Calculated properties

step in which adsorbed CH2CHCHCO and adsorbed O react to give adsorbed CHCHCHCO and adsorbed OH on Ru(0001)
functional: r2SCAN+rVV10//rev-vdW-DF2
remark: not checked against measurements
ΔE of reaction with adsorbates at infinite separation: 0.37 eV